Computed values

- NbZr2ScC4 in P2/m: r²SCAN shortest Nb–C bond length 2.26 Å, shortest Sc–C bond length 2.31 Å, shortest Zr–C bond length 2.31 Å
- Ca2Zn3GaAl4 in P-4m2: r²SCAN shortest Zn–Al bond length 2.49 Å, shortest Ga–Al bond length 2.60 Å, shortest Ca–Zn bond length 3.18 Å
- NiAs-type CoSb: r²SCAN nearest-neighbour Co–Co distance 2.58 Å, shortest Co–Sb bond length 2.58 Å
- Pu2TlRb3O9 in P-3m1: r²SCAN+U shortest Pu–O bond length 1.93 Å, shortest Tl–O bond length 2.55 Å, shortest Rb–O bond length 3.04 Å
- PtFe8 in I4/mmm: r²SCAN nearest-neighbour Fe–Fe distance 2.41 Å, shortest Fe–Pt bond length 2.57 Å
- Ti3AsN2 in P63/mmc: r²SCAN shortest Ti–N bond length 2.09 Å, shortest Ti–As bond length 2.60 Å
- InAg2Sr3Ba3 in P-62m: r²SCAN shortest Sr–Ag bond length 3.32 Å, shortest Sr–In bond length 3.58 Å, shortest Ba–In bond length 3.60 Å
- Sn2Au2Ba in I4/mmm: r²SCAN nearest-neighbour Au–Au distance 2.79 Å, shortest Au–Sn bond length 2.83 Å, shortest Ba–Au bond length 3.64 Å